First-principles data

According to PET-OMat-S+D3(BJ) (machine-learned potential), Mg2NBr in R-3m has a volume of 14.9 Å³/atom.
At the GGA-PBEsol level, W3Ru in Immm shows a volume of 15.2 Å³/atom.